Computed values

Formula & Symmetry & Method & Result \\
\hline
HfO$_{3}$ & Cmcm & HSE06+BSE & lowest direct exciton binding energy 2.016 eV; R(589 nm) 10.89 %; RI at 589 nm 1.985 \\
Cs2KHS2O8 & C2/m & G0W0+BSE & lowest direct exciton binding energy 1.436 eV; n$_{BSE}$(589 nm) 1.547 \\